First-principles data

1. Zr₃Cu₂AuGa₃Sn₃ in No. 2: optB88-vdW (remark: doubtful: it includes the strain energy of another functional's geometry) alloy formation enthalpy from the Pmmm parent compounds ZrAuGaSn and ZrCuGaSn 4.163 meV per atom